Task: estimate the r2SCAN+rVV10 with HSE06 band edges result for Na2S(111) on a PbTi3O7(001) substrate.
Answer: valence offset (film less substrate) 0.869 eV and conduction offset (film less substrate) 1.17 eV

Q: What does r2SCAN+rVV10 with HSE06 band edges give for Fm-3m PbS(110) on P21/c SrBiO3(010)?
A: The valence offset (film less substrate) is 1.27 eV and the conduction offset (film less substrate) is 0.628 eV.

Q: What does r2SCAN+rVV10 with HSE06 band edges give for ZnO(0001)B on a BaTiSi3O9(0001) substrate, coincidence cell 2?
A: The valence offset (film less substrate) is 0.879 eV and the conduction offset (film less substrate) is -1.67 eV.

Q: What does r2SCAN+rVV10 with HSE06 band edges give for BaSb2O6(10-12) on a hexagonal GaN(11-20) substrate?
A: The valence offset (film less substrate) is -2.60 eV and the conduction offset (film less substrate) is -0.939 eV.

Task: estimate the r2SCAN+rVV10 with HSE06 band edges result for GaO2H(100) on an AlO2H(100) substrate.
Answer: valence offset (film less substrate) -0.520 eV and conduction offset (film less substrate) -2.85 eV

Q: What does r2SCAN+rVV10 with HSE06 band edges give for NaF(100) on a Cs2HgO2(001) substrate, coincidence cell 2?
A: The valence offset (film less substrate) is -4.73 eV and the conduction offset (film less substrate) is 0.699 eV.

Q: What does r2SCAN+rVV10 with HSE06 band edges give for BeO(11-20) on a BeAl2O4(010) substrate, coincidence cell 2?
A: The valence offset (film less substrate) is 0.236 eV and the conduction offset (film less substrate) is 1.42 eV.

Q: What does r2SCAN+rVV10 with HSE06 band edges give for Sb2Te2Se(0001) on a Ge2Sb2Te5(0001) substrate?
A: The valence offset (film less substrate) is -0.0640 eV and the conduction offset (film less substrate) is -0.190 eV.

Task: estimate the r2SCAN+rVV10 with HSE06 band edges result for Ia-3 Gd2O3(110) on I-43d Bi4Ge3O12(110) (remark: 4f levels left out).
Answer: valence offset (film less substrate) 0.164 eV and conduction offset (film less substrate) 0.973 eV

Q: What does r2SCAN+rVV10 with HSE06 band edges give for Bi4Ge3O12(110) on a Bi4Si3O12(110) substrate?
A: The valence offset (film less substrate) is 0.284 eV and the conduction offset (film less substrate) is 0.0313 eV.

Task: estimate the r2SCAN+rVV10 with HSE06 band edges result for MgS(100) on a NaInS2(10-14) substrate.
Answer: valence offset (film less substrate) 0.357 eV and conduction offset (film less substrate) 1.39 eV

Task: estimate the r2SCAN+rVV10 with HSE06 band edges result for LiBr(110) on a SiGe(110) substrate, coincidence cell 2.
Answer: valence offset (film less substrate) -3.21 eV and conduction offset (film less substrate) 1.92 eV

Task: estimate the r2SCAN+rVV10 with HSE06 band edges result for CdCl2(0001) on an InSe(0001) [P-6m2] substrate.
Answer: valence offset (film less substrate) -3.07 eV and conduction offset (film less substrate) 0.691 eV

Q: What does r2SCAN+rVV10 with HSE06 band edges give for Fm-3m KCl(100) on R3m GeTe(11-20)?
A: The valence offset (film less substrate) is -2.79 eV and the conduction offset (film less substrate) is 3.10 eV.

Q: What does r2SCAN+rVV10 with HSE06 band edges give for cubic CdS(100) on a SnSe(010) [Cmcm] substrate?
A: The valence offset (film less substrate) is -1.34 eV and the conduction offset (film less substrate) is 0.279 eV.

Task: estimate the r2SCAN+rVV10 with HSE06 band edges result for SnO2(100) on a K2S3(110) substrate.
Answer: valence offset (film less substrate) -2.90 eV and conduction offset (film less substrate) -2.42 eV

Q: What does r2SCAN+rVV10 with HSE06 band edges give for tetragonal ZrO2(001) on a TbN(100) substrate (remark: 4f levels left out)?
A: The valence offset (film less substrate) is -3.41 eV and the conduction offset (film less substrate) is 1.55 eV.

Task: estimate the r2SCAN+rVV10 with HSE06 band edges result for BaF2(111) on a ZnTe(111)A substrate, coincidence cell 3.
Answer: valence offset (film less substrate) -5.20 eV and conduction offset (film less substrate) 1.60 eV

Task: estimate the r2SCAN+rVV10 with HSE06 band edges result for SnSe(100) [Pnma] on an In4Te3(010) substrate.
Answer: valence offset (film less substrate) -0.480 eV and conduction offset (film less substrate) 0.0358 eV

Q: What does r2SCAN+rVV10 with HSE06 band edges give for KH(100) on a cubic CdS(110) substrate?
A: The valence offset (film less substrate) is -1.29 eV and the conduction offset (film less substrate) is 1.11 eV.

Task: estimate the r2SCAN+rVV10 with HSE06 band edges result for Ge(110) on a Ba2MgWO6(110) substrate, coincidence cell 2.
Answer: valence offset (film less substrate) 4.13 eV and conduction offset (film less substrate) 0.510 eV

Task: estimate the r2SCAN+rVV10 with HSE06 band edges result for P3121 GeO2(10-10) on Pmc21 AlGaN2(100) [wurtzite (11-20)].
Answer: valence offset (film less substrate) -1.20 eV and conduction offset (film less substrate) -0.158 eV

Task: estimate the r2SCAN+rVV10 with HSE06 band edges result for TaBO4(110) on a MoO3(100) substrate.
Answer: valence offset (film less substrate) 0.257 eV and conduction offset (film less substrate) 2.35 eV

Task: estimate the r2SCAN+rVV10 with HSE06 band edges result for SnS2(0001) on a hexagonal MoS2(0001) substrate.
Answer: valence offset (film less substrate) -1.62 eV and conduction offset (film less substrate) -0.780 eV